formula & symmetry & theory & anisotropic Eliashberg T$_{c}$ [K] & experiment \\
\hline
tetragonal Ba$_{3}$Ag$_{2}$ & I4/mmm & anisotropic Eliashberg theory in PBEsol & 0.6 & - \\
trigonal Ca$_{2}$Au$_{2}$PbBi & P3m1 & anisotropic Eliashberg theory in PBEsol & 0.0 & - \\
trigonal K$_{2}$GaPb$_{6}$ & P-3m1 & anisotropic Eliashberg theory in PBEsol & 3.3 & - \\
rhombohedral YScTeSe & R3m & anisotropic Eliashberg theory in PBEsol & 0.2 & - \\
cubic YRu & Pm-3m & anisotropic Eliashberg theory in PBEsol & 0.0 & - \\
tetragonal KCo$_{2}$As$_{2}$ & I4/mmm & anisotropic Eliashberg theory in PBEsol & 0.0 & - \\
cubic LiTl & Pm-3m & anisotropic Eliashberg theory in PBEsol & 2.2 & - \\
ZrTa2Mo & Fm-3m & anisotropic Eliashberg theory in PBEsol & 12.1 & - \\
ThCr2Si2-type BaRu$_{2}$As$_{2}$ & - & anisotropic Eliashberg theory in PBEsol & 0.0 & - \\
L12 NbRu$_{3}$ & Pm-3m & anisotropic Eliashberg theory in PBEsol & 7.1 & superconducting temperature = 16 K (cubic, synthesised at 10 GPa, 1350 C) \\
hexagonal LiRh$_{6}$SiB$_{3}$ & P-6m2 & anisotropic Eliashberg theory in PBEsol & 1.6 & - \\
tetragonal TiIn & P4/mmm & anisotropic Eliashberg theory in PBEsol & 0.0 & - \\
Sr2Hg & P4/mmm & anisotropic Eliashberg theory in PBEsol & 0.0 & - \\
Th2CP & R-3m & anisotropic Eliashberg theory in PBEsol & 1.5 & - \\
NaPdH2 & P4/mmm & anisotropic Eliashberg theory in PBEsol & 0.1 & - \\
tetragonal BaRh$_{2}$Ge$_{2}$ & I4/mmm & anisotropic Eliashberg theory in PBEsol & 0.0 & - \\